Simulation summary

formula; case; theory; remark; ⁸⁷Sr QCC (eQV_zz/h) [MHz]; asymmetry parameter η; N↑ − N↓ in the atom's Voronoi cell [electrons]; s-orbital spin population in the atom's PAW sphere [electrons]
tetragonal SrTiO₃; V_Ti defect, charge -3, spin 1/2, about C1 symmetry, nucleus: Sr with 12 O at 2.60 to 3.05 Å, 3.05 Å from the atom with the most spin, mean of 2 alike; HSE06 hybrid DFT; "this charge is never the stable one; some of the distortion may be the host's own"; 19.1; 0.51; 0.000; -0.001